monoclinic Ba2SrCoV2F14 (C2/c) by r2SCAN+U -> density 4.66 g/cm³, energy above competing phases 2 meV/atom
monoclinic Sc6CAs2 (P2_1/c) by r²SCAN -> density 4.08 g/cm³, energy above competing phases 1 meV/atom, cohesive energy 5.10 eV/atom, states at Fermi level 0.57 per eV per atom
monoclinic Mg2HfO4 (C2/m) by r²SCAN -> density 5.42 g/cm³, energy above competing phases 90 meV/atom, cohesive energy 6.26 eV/atom
tetragonal Rb2PtCl2F4 (I4/mmm) by optB86b-vdW -> density 4.70 g/cm³, energy above competing phases 25 meV/atom
cubic MgTi3N4 (Pm-3m) by r²SCAN -> density 4.90 g/cm³, energy above competing phases 7 meV/atom, cohesive energy 6.13 eV/atom, states at Fermi level 0.24 per eV per atom
tetragonal Sc4FeAl3 (P4/mmm) by r²SCAN -> density 3.54 g/cm³, energy above competing phases 35 meV/atom, cohesive energy 4.31 eV/atom, states at Fermi level 0.55 per eV per atom
orthorhombic LiDyO2 (Pnma) by r2SCAN0 -> density 6.86 g/cm³, energy above competing phases -6 meV/atom
CaCuAs (Pnma) by r²SCAN -> density 5.18 g/cm³, energy above competing phases 89 meV/atom, cohesive energy 3.81 eV/atom
monoclinic RbCuTe3 (C2/c) by HSE06 -> density 5.00 g/cm³, energy above competing phases 134 meV/atom
hexagonal Sc5Si3 (P6_3/mcm) by r²SCAN -> density 3.26 g/cm³, energy above competing phases -90 meV/atom, cohesive energy 5.08 eV/atom, states at Fermi level 0.60 per eV per atom [lab value: density 3.3 g/cm³ (Mn5Si3 type)]
orthorhombic SrCu(PO4)F (P2_12_12_1) by r2SCAN+U -> density 4.58 g/cm³, energy above competing phases 3 meV/atom
UCo2Ga (P21/m) by r²SCAN -> density 11.47 g/cm³, energy above competing phases 14 meV/atom, cohesive energy 4.67 eV/atom, states at Fermi level 0.56 per eV per atom